Simulation summary

Crystal & Symmetry & System & Functional & Remark & Result \\
\hline
Al2SeSCl2 & Pm & - & r2SCAN+D3(BJ) & doubtful & harmonic mean of the directional hole effective masses 0.894 m0 \\
monoclinic TiSi3O8 & P2/m & +1.5% biaxial (001) strain at constant perpendicular cell length & revTPSS & - & harmonic mean of the directional hole effective masses 1.532 m0; total energy per atom referenced to zero strain 7.056 meV per atom; mean biaxial stress (tension positive) 9.479 GPa \\
Ba4CuAuAs2 & P4/mmm & - & DFT (PBEsol) & doubtful: the gap is so narrow that the bands may be inverted & harmonic mean of the directional hole effective masses 0.165 m0 \\
orthorhombic Sr2Sc2Se5 & Ima2 & - & r2SCAN meta-GGA & - & harmonic mean of the directional hole effective masses 0.426 m0 \\
chalcopyrite CdSnP2 & I-42d & +3.6% shear strain between [110] and [001] & AK13 & - & harmonic mean of the directional hole effective masses 0.286 m0 \\
triclinic C10H12As2O8S2 & P-1 & - & r2SCAN+D3(BJ) & doubtful & harmonic mean of the directional hole effective masses 2.094 m0 \\
rhombohedral Ga2AlB2N5 & R3m & - & DFT (PBEsol) & - & harmonic mean of the directional hole effective masses 0.778 m0 \\
monoclinic ordered Ge0.125Si0.875 & Cm & +1.6% biaxial (010) strain at constant perpendicular cell length & GFN1-xTB (tight binding) & - & harmonic mean of the directional hole effective masses 0.287 m0; total energy per atom referenced to zero strain 6.590 meV per atom; mean biaxial stress (tension positive) 2.826 GPa \\
GdOH & R-3m & - & DFT (PBEsol) & - & harmonic mean of the directional hole effective masses 0.794 m0 \\
gamma-TeO2 & P212121 & - & r2SCAN meta-GGA & - & harmonic mean of the directional hole effective masses 3.626 m0 \\
tetragonal SiO2 (silicon dioxide) & I-42d & under 6 GPa pressure & DFT (PBEsol) & doubtful & harmonic mean of the directional hole effective masses 4.881 m0 \\
hexagonal Rb2AgCuTe2 & P-6m2 & - & r2SCAN meta-GGA & - & harmonic mean of the directional hole effective masses 0.192 m0; arithmetic mean of the Voigt and Reuss shear moduli 16.45 GPa; Hill Young's modulus EH 41.33 GPa; elastic modulus C11 70.15 GPa; elastic modulus C12 31.35 GPa \\
trigonal CaAt2 (calcium astatide) & P-3m1 & +1% equibiaxial strain in (0001) & DFT (PBEsol) & - & harmonic mean of the directional hole effective masses 0.580 m0 \\
C2Cl16Si6 & P-1 & at 1.5 GPa & HSE06+D3 & doubtful & harmonic mean of the directional hole effective masses 3.364 m0 \\
PtN2 & Pa-3 & - & vdW-DF-cx & - & harmonic mean of the directional hole effective masses 0.279 m0 \\
cubic NiZnSi6N6 & Fm-3m & - & r2SCAN meta-GGA & - & harmonic mean of the directional hole effective masses 0.749 m0 \\